## amorphous In-Ga-Zn oxide (In:Ga:Zn = 1:1:4), O atom (neighbours Zn at 1.90 Å (which has 4 O), Zn at 1.95 Å (4 O), Zn at 2.03 Å (4 O), Zn at 2.07 Å (4 O)), defect-free, quenched sample 2, 1 eV broadening, energy scale calibrated to ZnO's measured peak
LAK with a full core hole on r2SCAN geometries results
remark: such values missed their lab check; a learned potential made the glass
leading-edge position of the O K-edge XAS at σ_abs = 0.25 Mb: 531.97 eV
O K-edge XAS centroid (528–548 eV): 538.94 eV
1st peak energy in O K-XANES (of 4 peaks): 534.8 eV
O K-edge XAS peak position (peak 2 of 4): 536.8 eV
O K-edge absorption peak energy (3rd of 4 peaks): 540.7 eV
4th peak energy in O K-XANES (of 4 peaks): 545.1 eV

## vacancy of B beside a vacancy of N in free-standing monolayer h-BN
r2SCAN+rVV10 results
remark: the carrier is lower when delocalised; such values missed their lab check
(0/+) donor level above the valence band: -0.78 eV
absolute (+1/0) transition level (vacuum level = 0): -6.82 eV

## Ni5Al3 [Cmmm], 0.2 at.% excess Ni, with the a axis shorter than b
r2SCAN + dilute-defect thermodynamics results
remark: this method missed its lab check on diffusion in compounds
Q_eff for Al vacancy-mediated diffusion, ∥ b, 300 °C (E_f + E_m): 3.41 eV
Q_eff for Ni vacancy-mediated diffusion, ∥ b, 300 °C (E_f + E_m): 2.67 eV
apparent activation energy for b-axis diffusion at 300 °C, Ni interstitial mechanism, formation plus migration: 4.10 eV

## non-crystalline In-Zn oxide of metal composition In:Zn = 1:3, O atom (bonded to 1 In and 3 Zn at 1.97 to 2.26 Å), defect-free, melt-quenched sample 1
LAK on r2SCAN geometries results
remark: such values missed their lab check; a learned potential made the glass
NQCC C_Q for ¹⁷O: -3.12 MHz

## gas-phase protolysis Ni(CH2CHCH2)Cp + HI → Ni(CH2CHCH2)I + CpH
transition-state theory with Eckart tunneling on PBE0-D3(BJ)//ωB97X-D3(BJ) results
remark: the same calculation in ωB97M-V missed its lab check on rates
log10 of the bimolecular rate constant in cm³/(molecule·s) at 100 °C (high-pressure limit): -17.2
log10 of the bimolecular rate constant in cm³/(molecule·s) at 200 °C (high-pressure limit): -16.4
log10 of the bimolecular rate constant in cm³/(molecule·s) at 300 °C (high-pressure limit): -15.9
log10 of the bimolecular rate constant in cm³/(molecule·s) at 400 °C (high-pressure limit): -15.5

## B4C [Cm], interstitial Cu
r2SCAN results
d_NN(Cu–B) at q = -1: 1.93 Å

## single Sb adatom on a free-standing h-BN monolayer containing a single B vacancy, landing site, 71 atoms in the sheet supercell
HSE06+rVV10 on r2SCAN+rVV10 geometries results
HOMO level, with the atom-side vacuum level as zero: -6.38 eV
E_LUMO − E_vac (atom side): -1.30 eV

## a-InGaZnO (In:Ga:Zn = 2:1:2), Ga atom (bonded to 4 O at 1.80 to 1.88 Å), defect-free, melt-quenched sample 4
r2SCAN results
remark: such values missed their lab check; a learned potential made the glass
C_Q(⁷¹Ga): -14.9 MHz
electric-field-gradient (EFG) asymmetry η: 0.71